Simulation summary

At the transition-state theory on RPBE with r2SCAN+rVV10's prefactor level, an adsorbed Ga monomer on Ru(0001) with a complete H adlayer occupying the threefold fcc sites (remark: the same calculation in r2SCAN+rVV10 missed its lab check on barriers; only a scale, as the barrier is under 3 kT) shows a rate per path of hopping in the easiest direction (25 °C) of 1.3e+11 s⁻¹, a rate per path of hopping in the easiest direction (100 °C) of 2.2e+11 s⁻¹, a rate per path of hopping in the easiest direction (250 °C) of 3.8e+11 s⁻¹ and a rate per path of hopping in the easiest direction (400 °C) of 5.3e+11 s⁻¹. At the transition-state theory on r2SCAN+rVV10 level, an osmium adatom on aluminum (111) (remark: this method missed its lab check on barriers; it's partly embedded in the top layer; the prefactor is assumed, and may be tenfold off) shows a rate per path of hopping in the easiest direction (25 °C) of 3.6e+06 s⁻¹, a rate per path of hopping in the easiest direction (100 °C) of 8.1e+07 s⁻¹, a rate per path of hopping in the easiest direction (250 °C) of 3e+09 s⁻¹ and a rate per path of hopping in the easiest direction (400 °C) of 2.4e+10 s⁻¹. At the transition-state theory on RPBE level, a single Co adatom on Cu(100) covered by one pseudomorphic Pd layer (remark: not checked against measurements; the adatom is partly embedded, or the surface buckles under it; probably depends on the cell's size; the added element's arrangement is assumed; the prefactor is assumed, and may be tenfold off) shows a rate per path of hopping in the easiest direction (25 °C) of 24000 s⁻¹, a rate per path of hopping in the easiest direction (100 °C) of 1.5e+06 s⁻¹, a rate per path of hopping in the easiest direction (250 °C) of 1.7e+08 s⁻¹ and a rate per path of hopping in the easiest direction (400 °C) of 2.6e+09 s⁻¹. At the transition-state theory on r2SCAN+rVV10 level, an isolated Pt adatom on Mo(110) under 1.5% biaxial compressive strain (remark: not checked against measurements) shows a rate per path of hopping in the easiest direction (25 °C) of 100 s⁻¹, a rate per path of hopping in the easiest direction (100 °C) of 10000 s⁻¹, a rate per path of hopping in the easiest direction (250 °C) of 2.1e+06 s⁻¹ and a rate per path of hopping in the easiest direction (400 °C) of 3.9e+07 s⁻¹. At the transition-state theory on PBEsol with r2SCAN+rVV10's prefactor level, a sulfur adatom on silver (111) (remark: the same calculation in r2SCAN+rVV10 missed its lab check on barriers) shows a rate per path of hopping in the easiest direction (25 °C) of 1.3e+09 s⁻¹, a rate per path of hopping in the easiest direction (100 °C) of 6.6e+09 s⁻¹, a rate per path of hopping in the easiest direction (250 °C) of 4.2e+10 s⁻¹ and a rate per path of hopping in the easiest direction (400 °C) of 1.2e+11 s⁻¹.